Calculated properties

compound	space group	functional	result
CsTlCaO3	Cmcm, #63	DFT (r2SCAN)	ρ 6.34 g/cm3; E_hull (compound itself excluded from the hull) 7 meV per atom; atomisation energy per atom 4.01 eV atom⁻¹
ThAl4C4	I4/m, #87	DFT (r2SCAN)	ρ 5.72 g/cm3; E_hull (compound itself excluded from the hull) -28 meV per atom; atomisation energy per atom 5.97 eV atom⁻¹
Y5NiS4	C2/m, #12	DFT (r2SCAN)	ρ 4.88 g/cm3; E_hull (compound itself excluded from the hull) 22 meV per atom; atomisation energy per atom 5.59 eV atom⁻¹; N(E_F) 0.50 per eV per atom
Ni7Cu	Fm-3m	DFT (r2SCAN)	ρ 9.29 g/cm3; E_hull (compound itself excluded from the hull) 28 meV per atom; atomisation energy per atom 4.53 eV atom⁻¹; N(E_F) 1.11 per eV per atom
LiLa3Ti4O12	Cm, #8	r²SCAN+rVV10	ρ 5.70 g/cm3; E_hull (compound itself excluded from the hull) 15 meV per atom; atomisation energy per atom 6.92 eV atom⁻¹; N(E_F) 0.25 per eV per atom
Sc3P2Te	Immm	DFT (r2SCAN)	ρ 4.29 g/cm3; E_hull (compound itself excluded from the hull) 85 meV per atom; atomisation energy per atom 5.09 eV atom⁻¹; N(E_F) 0.33 per eV per atom
Ba3CaSi2	P21/m, #11	optB86b-vdW	ρ 4.10 g/cm3; E_hull (compound itself excluded from the hull) 0 meV per atom; N(E_F) 0.02 per eV per atom
CaNi4Cu8	I4/mmm	DFT (r2SCAN)	ρ 8.02 g/cm3; E_hull (compound itself excluded from the hull) 29 meV per atom; atomisation energy per atom 4.01 eV atom⁻¹; N(E_F) 0.51 per eV per atom